First-principles data

When Hf5Ru6Al intermetallic (space group Immm, #71) is calculated with r2SCAN, the mean atomic volume is 16.3 Å³/atom.
When TlLaSeS (space group R3m) is calculated with r2SCAN+rVV10 shifted to the HSE06 gap, the zero-frequency electronic refractive index is 2.63, the clamped-ion dielectric permittivity ε(∞) is 6.92, the refractive index at a wavelength of 589 nm is 2.86, the double refraction at long wavelengths is 0.005, the optical anisotropy Δn (589 nm) is 0.007 and the direct optical absorption onset E_onset at 1 μm⁻¹ is 2.98 eV.
We ran HSE06 on rubidium sodium lithium oxide (Rb2NaLiO2) (space group Ibam, #72) and found that its computed minimum vertical gap between the valence and conduction bands is 4.10 eV and its computed E_gap with SO coupling is 4.05 eV.
We ran r2SCAN on Ag5Br2F3 (space group C2/m, #12) and found that its nearest-neighbour Ag–F distance is 2.38 Å and its nearest-neighbour Ag–Br distance is 2.74 Å.
We ran r2SCAN on ScSn intermetallic (space group Cmcm, #63) and found that its product of resistivity and electron mean free path along the least favourable axis is 35.2 ×10⁻¹⁶ Ω m².
When CeYPt2 intermetallic (space group Amm2, #38) is calculated with r2SCAN, the plasma frequency is 3.48 eV, the Fermi-surface rms average of vF is 3.44 ×10⁵ m/s, the λ × ρ0 is 16.0 ×10⁻¹⁶ Ω m², the minimum plasma energy ħω_p is 2.79 eV, the largest intraband plasma frequency is 3.91 eV and the resistivity–mean free path product along the best axis is 12.9 ×10⁻¹⁶ Ω m².
When manganese palladium antimonide (Mn2Pd5Sb) (space group Pbam, #55) is calculated with r2SCAN, the largest magnetic moment from the spin density integrated over an atomic sphere is 4.26 μB and the energy of the lowest competing magnetic order relative to the lowest altermagnetic order is -12 meV per magnetic atom.
When Y3Ni2PdAl3 (space group P-62m) is calculated with r2SCAN, the C11 is 135 GPa, the C12 is 65.9 GPa, the C13 is 93.8 GPa, the C33 is 118 GPa and the C44 is 56.0 GPa.
When CrAmTeO6 (space group P-31c) is calculated with r2SCAN+U shifted to the HSE06 gap, the direct optical absorption onset E_onset at 1 μm⁻¹ is 3.32 eV, the computed offset of the absorption onset above the band gap is 0.05 eV, the direct optical absorption onset E_onset at 10 μm⁻¹ is 4.53 eV, the direct absorption coefficient at 589 nm is 0.00 per μm and the η_max of an ideal 0.5 μm thick solar cell (direct transitions only) is 1.4 %.
We ran r2SCAN on NZP-type CaTi4P6O24 and found that its conduction-band effective mass is 28.00 m_0.
We ran r2SCAN+rVV10 on rubidium terbium erbium telluride (Rb2TbErTe4) (space group P2/m, #10) and found that its mean atomic volume is 36.5 Å³/atom.
When Sr2CuAu3Ga4 intermetallic (space group P-4m2, #115) is calculated with r2SCAN, the absorption cross section per unit volume of a small sphere in water from 400 to 700 nm is 24 μm²/μm³ and the absorption cross section per unit volume of a small sphere in water from 700 to 1350 nm is 5.0 μm²/μm³.
We ran r2SCAN on CsC3ON3 (space group P2_1/c, #14) and found that its energy spacing of the two uppermost valence bands is 0.00 eV.
When the 189Os Mössbauer spectrum of barium americium osmium oxide (Ba2AmOsO6) (space group Fm-3m, #225) is calculated with r2SCAN, the isomer shift δ at the Os site referred to the iridium-189 source is 0.12 mm/s.
When monoclinic NbTe2 (space group C2/m) is calculated with r2SCAN+rVV10, the shear modulus G is 26.1 GPa, the Young's modulus E is 64.6 GPa, the Poisson's ratio ν is 0.24, the mass per unit volume is 7.23 g/cm^3, the bulk modulus −V(∂P/∂V) is 37.5 GPa and the universal anisotropic index is 1.9. Experiment gives it a density of 7.37 g/cm³ (monoclinic, distorted octahedral).
We ran r2SCAN on lanthanum scandium magnesium germanide (LaScMgGe2) (space group I-4m2, #119) and found that its ε″ (interband, 3 eV) is 11 and its ε″ (interband, 5 eV) is 9.0.
We ran r2SCAN+rVV10 on SrTl2GeI6 (space group R3, #146) and found that its Tl 6s PDOS per atom integrated over occupied states is 2.0, its occupied Tl 6s band centre relative to the VBM is -3.98 eV, its Tl 6p PDOS per atom integrated over occupied states is 0.9, its Ge 4s PDOS per atom integrated over occupied states is 2.0, its occupied Ge 4s band centre relative to the VBM is -6.33 eV and its Ge 4p PDOS per atom integrated over occupied states is 1.8.
We ran r2SCAN on CsRbRu2O8 (space group C2/m) and found that its effective mass of electrons at an angle of 14° to the normal of the ab plane is 8.8 m_0 and its effective electron mass in the b direction is 12 m_0.
We ran r2SCAN on La6Ru2RhPt intermetallic (space group R3, #146) and found that its computed VBM–CBM gap is 0.00 eV.
We ran r2SCAN on TiBaSi2O7 (space group C2, #5) and found that its O 2p PDOS per atom integrated over occupied states is 5.1 and its occupied O 2p band centre relative to the VBM is -2.66 eV.
We ran r2SCAN on potassium iridium fluoride (K6IrF12) (space group R-3, #148) and found that its enthalpy of formation is -2.39 eV per atom.
We ran r2SCAN on Ti5CN4 (space group Immm, #71) and found that its Ti 3d PDOS per atom integrated over occupied states is 2.5, its occupied Ti 3d band centre relative to EF is -4.06 eV, its C 2p PDOS per atom integrated over occupied states is 3.4, its occupied C 2p band centre relative to EF is -3.94 eV, its N 2p PDOS per atom integrated over occupied states is 4.2 and its occupied N 2p band centre relative to EF is -5.42 eV.
When ZnAl5 intermetallic (space group Cm, #8) is calculated with r2SCAN, the avg. Bader vol. (Zn) is 17.0 Å3 and the avg. Bader vol. (Al) is 15.6 Å3.
When Li3AsSe4 (space group Pmn2_1, #31) is calculated with r2SCAN, the mh* (∥ a) is 1.4 m_0, the hole effective mass along the b axis is 1.6 m_0 and the hole effective mass along c is 2.2 m_0.